DFT (PBEsol) gives the (11-20) surface of TiSiC2 [P63mc] (4.8 Å film) an electron affinity χ of 4.3 eV.

DFT (PBE) gives Ga substituting for Mg in MgAl3 [Cmmm] (1 in 8) (remark: doubtful) a substitutional energy of -0.1 eV.

DFT (PBEsol) gives the β-Ge$_3$N$_4$(0001) surface [P6$_3$/m] (7.7 Å film) an electron affinity χ of 5.1 eV.

HSE06@PBE gives a two-dimensional (2D) nanosheet of HfZr$_3$Se$_8$ [P$\bar{3}$m1] (1 layer) a theoretical band gap E$_g$ of 1.2 eV.

DFT (PBEsol) gives Cs$_4$NaLiCo$_2$F$_{12}$ [R3m] (remark: doubtful: the gap is so narrow that the bands may be crossed or inverted) a theoretical band gap E$_g$ of 0.0 eV.

optB86b-vdW gives substitutional In on the Si site (site 3 of 3) in Sn$_2$Si$_5$Ge$_7$ [Cm] (1 in 10) (remark: doubtful: it includes the strain energy of another functional's geometry) a substitutional energy of 0.3 eV.

PW91 predicts that a two-dimensional (2D) nanosheet of Mo$_3$Se$_2$S$_4$ (remark: doubtful: it includes the strain energy of another functional's geometry) has an E$_{mix}$ (reference: MoSe$_2$ and MoS$_2$ sheets of the same type) of -2.437 meV atom⁻¹.

BLYP gives VRu$_2$IrO$_8$ [Pm] (remark: doubtful: it includes the strain energy of another functional's geometry) an alloy formation enthalpy from the P2/m parent compounds Ru$_3$IrO$_8$ and V$_3$IrO$_8$ of 10.82 meV atom⁻¹.

r2SCAN meta-GGA gives the (001) surface of CuSe2 [Pnnm] (9.5 Å film) (remark: doubtful: it includes the strain energy of another functional's geometry) a surface formation energy of 0.4 J/m^2.

HSE06 hybrid DFT gives α-RbAlF$_4$ [P4/mbm] a theoretical lowest direct band-gap energy E$_{dir}$ of 9.195 eV.

DFT (PBE) predicts that the CoAgIr(1 0 0) surface [Imm2] (6.7 Å film) (remark: doubtful: it includes the strain energy of another functional's geometry) has a surface formation energy of 2.2 J/m^2.

PET-MAD-S 1.6 (machine-learned potential) gives CsNa4Ba [P-6m2] a single-crystal elastic constant C44 of 2.91 GPa, a highest zone-center phonon frequency of the computed cell of 121.7 1/cm, a Poisson's ratio ν$_H$ in the Hill approximation of 0.287, a longitudinal wave velocity of the polycrystalline aggregate of 2.288 km s⁻¹, a transverse wave speed c$_T$ in a polycrystalline solid of 1.250 km s⁻¹ and a Debye characteristic temperature from elastic data of 111.8 K.

DFT (PBE) gives the W$_2$MoSi$_6$(1 0 0) surface [Fmmm] (6.8 Å film) a surface formation energy of 2.2 J/m^2.

DFT (PBE) predicts that the Ni$_2$AsI(11$\bar{2}$0) surface [P$\bar{6}$m2] (5.6 Å film) has a ⟨d$_{NN}$⟩ of 2.383 angstrom, a slab thickness d between the centres of the outermost atoms of 4.820 angstrom and a minimum distance between any two atoms of 2.302 angstrom.

vdW-DF-cx predicts that the In$_4$S$_5$Se(1 0 0) surface [C2] (14.6 Å film) has a theoretical band gap E$_g$ of 0.5 eV.

PBE+D3(BJ) gives the K$_3$Cl$_2$Br(0 0 1) surface [Immm] (6.9 Å film) an ionization potential (IP) of 5.0 eV.